{"formula": "Sr2PtH4", "sg": "No. 139", "xc": "PBEsol", "Θ_D (elastic) [K]": 283.0}
{"formula": "TaCuAl", "sg": "Imma", "xc": "PBEsol", "Θ_D (elastic) [K]": 449.7}
{"formula": "TiSn2C3", "sg": "No. 186", "xc": "PBEsol", "Θ_D (elastic) [K]": 452.8}
{"formula": "Ti2NbN3", "sg": "No. 71", "xc": "HSE06", "Θ_D (elastic) [K]": 844.9}
{"formula": "Mn5NiSn2N2", "sg": "No. 139", "xc": "SevenNet-l3i5 (machine-learned potential)", "Θ_D (elastic) [K]": 414.2}
{"formula": "Y2Co3Ge", "sg": "R-3m", "xc": "PBEsol", "Θ_D (elastic) [K]": 342.1}
{"formula": "Li4AuNI2", "sg": "No. 71", "xc": "PBEsol", "Θ_D (elastic) [K]": 214.3}
{"formula": "ordered MgSe0.5Te0.5", "sg": "No. 166", "xc": "SOGGA11", "Θ_D (elastic) [K]": 330.4}
{"formula": "Ta2NiIrPt2Zn2", "sg": "No. 21", "xc": "SevenNet-l3i5 (machine-learned potential)", "Θ_D (elastic) [K]": 238.9}
{"formula": "ordered InP0.75Sb0.25", "sg": "No. 121", "xc": "PBEsol", "Θ_D (elastic) [K]": 260.7}
{"formula": "CsInSe2", "sg": "No. 119", "xc": "PBEsol", "Θ_D (elastic) [K]": 183.2}
{"formula": "MgAuZn2", "sg": "No. 139", "xc": "HSE06", "Θ_D (elastic) [K]": 258.7}